RPBE on rescaled r2SCAN geometries gives a free-standing 0.8 nm diameter [110] nanowire of cubic ruthenium monoaluminide (RuAl) [No. 221] (Al₈Ru₈ per period, 16 atoms in total) a largest atomic magnetic moment of 1.30 μB, a lowest atomic magnetic moment (negative if opposed to the largest) of -0.02 μB and a net sum of the atomic magnetic moments (per 16-atom cell) of 6.32 μB.

PBEsol on rescaled r2SCAN geometries gives a free-standing 0.46 nm diameter [0001] nanowire of hexagonal osmium (Os) [No. 194] (5-atom repeat unit) (remark: the relaxation wasn't fully converged; functionals differ widely on its moments) a largest atomic magnetic moment of 0.32 μB, a lowest atomic magnetic moment (negative if opposed to the largest) of -0.02 μB and a net sum of the atomic magnetic moments (per 5-atom cell) of 0.36 μB.

PBEsol on rescaled r2SCAN geometries predicts that a free-standing 3.05 nm thick (10-10) film of hexagonal elemental ruthenium (Ru) [No. 194] (slab of 26 atomic layers cleaved to leave Ru 0.78 Å above the underlying plane on each face) (remark: functionals differ widely on its moments) has a largest atomic magnetic moment of 0.16 μB, a lowest atomic magnetic moment (negative if opposed to the largest) of 0.00 μB and a net sum of the atomic magnetic moments (per 26-atom cell) of 0.40 μB.